Computed values

We ran PBEsol on ordered CuGa$_{0.5}$Al$_{0.5}$O$_2$ (space group P$\bar{6}$m2) (remark: doubtful: two programs disagree under PBEsol) and found that its hole conductivity effective mass (directional harmonic mean) is 1.717 mₑ. We ran LDA on Pb$_5$SnTe$_6$ (space group C2/m) and found that its hole conductivity effective mass (directional harmonic mean) is 0.083 mₑ. We ran PBEsol+D3(BJ) on BaRaCaWO6 (space group No. 216) (remark: doubtful) and found that its hole conductivity effective mass (directional harmonic mean) is 2.122 mₑ. We ran mTASK on CaSe$_3$SnSr$_2$Te (space group Pm) and found that its hole conductivity effective mass (directional harmonic mean) is 0.649 mₑ.